DFT results

ZnCrF4 [No. 143]
functional: r2SCAN+U
remark: the magnetic order is undecided
largest atomic magnetic moment: 2.65 μ_B
spontaneous magnetization: 0.17 T
absolute DOS spin polarization at EF: 81 %
energy advantage of parallel spin alignment over the best alternative arrangement: -6 meV per magnetic atom

LaMnF6 [No. 129]
functional: r2SCAN+U
largest atomic magnetic moment: 3.21 μ_B
spontaneous magnetization: 0.00 T
energy advantage of parallel spin alignment over the best alternative arrangement: -1 meV per magnetic atom